| Crystal | Symmetry | Case | Theory | Remark | Result |
|---|---|---|---|---|---|
| PtTe | P6_3/mmc | - | DFT (r2SCAN) | - | density of states within about 0.2 eV of the Fermi level 0.554 states/eV per atom |
| Co3Ni | R-3m | - | DFT (r2SCAN) | - | density of states within about 0.2 eV of the Fermi level 0.847 states/eV per atom; mean Fermi velocity 3.634 10⁵ m/s; spin polarisation near the Fermi level -69.61 %; largest spin moment on one atom 1.930 μB |
| PPd2 | Fm-3m | - | rVV10 | - | density of states within about 0.2 eV of the Fermi level 0.701 states/eV per atom; mean Fermi velocity 5.534 10⁵ m/s |
| GeLaMn2Si | I4mm | - | hybrid DFT (HSE06) | - | density of states within about 0.2 eV of the Fermi level 0.443 states/eV per atom; spin polarisation near the Fermi level -39.74 %; largest spin moment on one atom 3.736 μB |
| Sc3GeTe2 | C2/c | (010) surface, 12.0 Å film | hybrid DFT (HSE06) | - | density of states within about 0.2 eV of the Fermi level 0.505 states/eV per atom |
| C4MoW3(100) | Imm2 | 4.3 Å thick film | r²SCAN+SOC | - | density of states within about 0.2 eV of the Fermi level 0.623 states/eV per atom |
| Ge2Ni2Sr(101) | I4/mmm | 3.8 Å thick film | r²SCAN+rVV10 | doubtful | density of states within about 0.2 eV of the Fermi level 0.360 states/eV per atom |
| Cr3VW2(110) | P4/mmm | 4.2 Å thick film | vdW-DF-cx | - | density of states within about 0.2 eV of the Fermi level 1.471 states/eV per atom |